Calculations on the surface reaction HCOOH(ads) → COOH(ads) + H(ads) on Cp-covered Mo(110) (2.3 Cp nm⁻²) (A = 1.75 nm²) with harmonic transition-state theory on RPBE//rev-vdW-DF2 yield a log10 k_fwd (s⁻¹) at 200 °C of 12.2, a log10 k_fwd (s⁻¹) at 300 °C of 12.4, a log10 k_fwd (s⁻¹) at 400 °C of 12.6 and a log10 of the reverse reaction rate per site in s⁻¹ at unit coverages and 300 °C of 5.4.
With harmonic transition-state theory on optB88-vdW//rev-vdW-DF2, we obtain for CHCCHCHC(a) → CCHCHC(a) + CH(a) on the rhodium (111) surface (remark: the same calculation in rev-vdW-DF2 missed its lab check on barriers) a log10 k_fwd (s⁻¹) at 200 °C of 3.6, a log10 k_fwd (s⁻¹) at 300 °C of 5.1, a log10 k_fwd (s⁻¹) at 400 °C of 6.3 and a log10 of the reverse reaction rate per site in s⁻¹ at unit coverages and 300 °C of 2.8.
Calculations on the reaction CH3NC(CH3)NCH2* → CH3NC(CH3)NCH* + H* on Ru(10-15) with harmonic transition-state theory on optB88-vdW//rev-vdW-DF2 (remark: the same calculation in rev-vdW-DF2 missed its lab check on barriers) yield a log10 k_fwd (s⁻¹) at 200 °C of 4.6, a log10 k_fwd (s⁻¹) at 300 °C of 6.0, a log10 k_fwd (s⁻¹) at 400 °C of 6.9, a log10 of the reverse reaction rate per site in s⁻¹ at unit coverages and 300 °C of 5.7 and a log10 of the reaction probability per incident gas molecule at 300 °C of 0.0.
With harmonic transition-state theory on rev-vdW-DF2, we obtain for the reaction Al(N(CH3)2)(Cp)* → Al(N(CH3)2)* + (Cp)* on Al/Ni-terminated NiAl(110) (remark: this method missed its lab check on barriers; no saddle was found on the path) a log10 k_fwd (s⁻¹) at 200 °C of 4.5, a log10 k_fwd (s⁻¹) at 300 °C of 6.3, a log10 k_fwd (s⁻¹) at 400 °C of 7.6 and a log10 of the reverse reaction rate per site in s⁻¹ at unit coverages and 300 °C of 10.4.